Crystal & System & Theory & Remark & Result \\
\hline
gaseous ZrCl4(OMe2) & name: tetrachloro(dimethyl ether)zirconium & ωB97X-D3(BJ) & - & largest Cl-Zr-O angle 176 degrees \\
chlorinated ($\bar{1}$11)-oriented slab of monoclinic HfO$_{2}$ with 9.2 × 10¹⁴ chlorine atoms per cm² & ligand transfer Cl* + Al(CH3)3 → CH3* + AlCl(CH3)2, which hands CH3 to a top Hf atom (originally bonded to 4 O and 3 Cl), cell area 1.31 nm² & rev-vdW-DF2//r²SCAN+rVV10 & r2SCAN+rVV10 missed its lab check on barriers; a lower path may exist; includes the strain of a crowded layer & activation barrier (from the adsorbed state) 1.29 eV; transition-state energy (relative to the separated reactants) 0.76 eV; overall barrier (largest rise from any state to a later one, desorption included) 1.29 eV \\